Simulation summary

Q: What does DFT-r2SCAN give for Sc3Ni4P4 in Immm?
A: The resistivity × MFP, worst axis is 46.6 ×10⁻¹⁶ Ω m².

Q: What does DFT-r2SCAN give for La3Au2Zn in Cmmm?
A: The resistivity × MFP, worst axis is 16.9 ×10⁻¹⁶ Ω m².

Q: What does DFT-r2SCAN give for Nb2BC in Cmcm?
A: The resistivity × MFP, worst axis is 13.6 ×10⁻¹⁶ Ω m².

Task: estimate the DFT-r2SCAN result for Y3PdCu2Al3 in P-62m.
Answer: resistivity × MFP, worst axis 15.8 ×10⁻¹⁶ Ω m²

Task: estimate the DFT-r2SCAN result for Sr2Ag2Ge in C2/c.
Answer: resistivity × MFP, worst axis 141 ×10⁻¹⁶ Ω m²

Q: What does DFT-r2SCAN give for Y2ScZr3N6 in C2/m?
A: The resistivity × MFP, worst axis is 12.9 ×10⁻¹⁶ Ω m².

Task: estimate the DFT-r2SCAN result for CaAgGa in Imm2.
Answer: resistivity × MFP, worst axis 34.2 ×10⁻¹⁶ Ω m²

Q: What does DFT-r2SCAN give for TiCuAu2 in Pmmm?
A: The resistivity × MFP, worst axis is 22.0 ×10⁻¹⁶ Ω m².

Task: estimate the DFT-r2SCAN result for V6PtAl5 in Immm.
Answer: resistivity × MFP, worst axis 40.1 ×10⁻¹⁶ Ω m²

Q: What does r2SCAN+rVV10 give for PdZrTe2 in P2_1/c?
A: The resistivity × MFP, worst axis is 312 ×10⁻¹⁶ Ω m².

Task: estimate the DFT-r2SCAN result for Nb6CoSn2 in P-62m.
Answer: resistivity × MFP, worst axis 33.2 ×10⁻¹⁶ Ω m²

Q: What does DFT-r2SCAN give for palladinite (palladium monoxide)?
A: The resistivity × MFP, worst axis is 88.4 ×10⁻¹⁶ Ω m².